Calculated properties

r²SCAN+rVV10 with HSE06 band edges run on P63/mmc Ru(0001) on Imma MgB7(011) (remark: this method failed a lab check: a barrier's change between two metals on one substrate) finished: electron barrier = 1.13 eV, hole barrier = 1.03 eV
r²SCAN with HSE06 band edges run on PdCu3 on c-BN(001) (remark: this method failed its lab check) finished: electron barrier = 3.82 eV, hole barrier = 1.96 eV
r²SCAN with HSE06 band edges run on HfIr₃ in contact with InGaAs₂(001) (remark: this method failed its lab check) finished: electron barrier = 0.11 eV, hole barrier = 0.41 eV
r²SCAN with HSE06 band edges run on Fe in contact with GaAs(001) (remark: this method failed a lab check: a barrier's change between two contacts on one III–V crystal; this method failed a lab check: a barrier's change between two nitrides or other such compounds on Si or Ge) finished: electron barrier = 0.58 eV, hole barrier = 0.65 eV; vs expt.: Fe on GaAs: Schottky barrier for electrons 0.84 eV (300 K, n-type; average where reported values spread), Schottky barrier for holes 0.6 eV (p-type, I-V)